Q: What does RPBE//r2SCAN+rVV10 give for the reaction O-H* + SiH3(NiPr2) → O-SiH3* + HNiPr2 (first ligand exchange) on SiO₂(101) surface (α-cristobalite) bearing 4.9 OH/nm² as single silanols (1.63 nm² supercell) (remark: r2SCAN+rVV10 missed its lab check on barriers)?
A: The barrier height referenced to the adsorbed state is 0.46 eV, the transition state energy with respect to the isolated reactants is 0.74 eV, the activation energy of the reverse reaction starting from the adsorbed products is 0.81 eV and the overall energy barrier including desorption (largest rise from any state to a later one) is 0.74 eV.

Task: estimate the ωB97M-V//r2SCAN+rVV10 result for the reaction H* + H* → H2(g) (recombinative desorption) at two neighbouring top atoms (Ga-H and Ga-H) on H-covered GaN(0001), with one Si atom in the nearest like top site that isn't bonded to the site (fractional H surface coverage 0.75, slab supercell with 1.05 nm² surface area per side) (remark: r2SCAN+rVV10 missed its lab check on barriers).
Answer: reaction barrier 2.29 eV and activation energy of the reverse reaction starting from the adsorbed products 0.19 eV

Task: estimate the HSE06-D3(BJ)//r2SCAN+rVV10 result for the reaction H* + H* → H2(g) (recombinative desorption) at neighbouring atoms of two dimers in one row (Si-H and Si-H) on H-covered Si₀.₅Ge₀.₅(001), 2×1 reconstructed (2.46 nm² supercell) (remark: r2SCAN+rVV10 missed its lab check on barriers; one random arrangement of the alloy).
Answer: reaction barrier 2.34 eV, activation energy of the reverse reaction starting from the adsorbed products 0.05 eV and overall energy barrier including desorption (largest rise from any state to a later one) 2.36 eV

Task: estimate the rev-vdW-DF2//r2SCAN+rVV10 result for the reaction I* + H* → HI(g) (recombinative desorption) at two neighbouring top atoms (Si-I and Si-H) on H/Si(111) surface, H-covered everywhere but the reaction site (1.15 nm² supercell) (remark: r2SCAN+rVV10 missed its lab check on barriers; no saddle was found).
Answer: reaction barrier 3.29 eV

Q: What does HSE06-D3(BJ)//r2SCAN+rVV10 give for the reaction O-H* + SiMe2Cl2 → O-SiMe2Cl* + HCl (SiMe2Cl2 = dichlorodimethylsilane) on amorphous Al₂O₃ film surface with an areal OH density of 7.2/nm² (surface cell area 1.11 nm²) (remark: r2SCAN+rVV10 missed its lab check on barriers; one patch of a glass that a learned potential made; the slab has a lower form)?
A: The surface reaction barrier starting from the adsorbed state is 0.04 eV and the TS energy relative to separated reactants is -0.95 eV.

Task: estimate the ωB97M-V//r2SCAN+rVV10 result for the reaction O-H* + AlMe2(OiPr) → O-AlMe2* + iPrOH (AlMe2(OiPr) = isopropoxodimethylaluminium) on amorphous HfO₂ film surface with an areal OH density of 6.7/nm² (surface cell area 1.19 nm²) (remark: r2SCAN+rVV10 missed its lab check on barriers; includes a rearrangement of the surface; one patch of a glass that a learned potential made).
Answer: surface reaction barrier starting from the adsorbed state 0.73 eV

Q: What does HSE06-D3(BJ)//r2SCAN+rVV10 give for the reaction O-H* + MoOF4 → O-MoOF3* + HF on β-Si3N4(0001) with 6.0 OH and 6.0 NH per nm² (1.50 nm² cell) (remark: r2SCAN+rVV10 missed its lab check on barriers; from a constrained structure, not a true saddle; includes a surface proton's move; the slab has a lower form)?
A: The surface reaction barrier starting from the adsorbed state is 1.23 eV.

Q: What does r2SCAN+rVV10 give for the reaction O-H* + Ru(EtCp)2 → O-Ru(EtCp)* + EtCpH (Ru(EtCp)2 = bis(ethylcyclopentadienyl)ruthenium) on TiN(111) terminated by a full O overlayer where the next N plane would sit, with one H per three O (surface cell area 0.93 nm²) (remark: this method missed its lab check on barriers; a higher saddle may lie on the way; crowded by its periodic images; the path was followed in a higher electronic state; the saddle covers only part of the step)?
A: The surface reaction barrier starting from the adsorbed state is 2.23 eV and the TS energy relative to separated reactants is 0.93 eV.

Q: What does HSE06-D3(BJ)//r2SCAN+rVV10 with a ωB97M-V cluster correction give for the reaction Ge-H* + MoO2Cl2 → Ge-MoO2Cl* + HCl (ligand exchange on a hydrogen-ended surface) on Ge(111), with one H on each top Ge atom (1.25 nm² cell) (remark: not checked against measurements)?
A: The barrier height referenced to the adsorbed state is 1.33 eV, the transition state energy with respect to the isolated reactants is 0.87 eV, the activation energy of the reverse reaction starting from the adsorbed products is 0.74 eV and the overall energy barrier including desorption (largest rise from any state to a later one) is 1.33 eV.

Q: What does rev-vdW-DF2//r2SCAN+rVV10 give for the reaction O-H* + Ru(cymene)(chd) → O-Ru(chd)(cymene·H)* (Ru(cymene)(chd) = (1,3-cyclohexadiene)(p-cymene)ruthenium) on Cu₂O(100) with 5.6 bridging OH/nm² (model of native copper oxide) (surface cell area 1.43 nm²) (remark: r2SCAN+rVV10 missed its lab check on barriers; a lower path may exist; crowded by its periodic images)?
A: The surface reaction barrier starting from the adsorbed state is 1.86 eV.